{"formula": "Ba2H2Br3Cl", "sg": "Pm", "xc": "r2SCAN", "highest zone-centre vibration of the computed cell [cm⁻¹]": 4378, "energy of mixing from BaHBr2 and BaHCl2 in the P2/m structure [meV/atom]": 6.961}
{"formula": "RbBaSb", "sg": "P6_3/mmc", "xc": "r2SCAN", "remark": "without LO-TO splitting", "highest zone-center phonon frequency [cm⁻¹]": 135}
{"formula": "YSc2In3N6", "sg": "P-3m1", "xc": "r2SCAN", "density [g/cm³]": 6.705, "mean distance to the nearest neighbour [Å]": 2.307, "lattice constant a [Å]": 3.293, "lattice constant c [Å]": 16.02, "mean distance from the In site to its 6 nearest neighbours [Å]": 2.331}
{"formula": "Rh2Sn3Pb", "sg": "Fmm2", "case": "at 6 GPa", "xc": "PET-MAD-S 1.6 (machine-learned potential)", "volume [Å³ per atom]": 19}